Task: estimate the r²SCAN result for AgYLa2S5 [Cmc2_1].
Answer: electron effective mass 0.75 m_e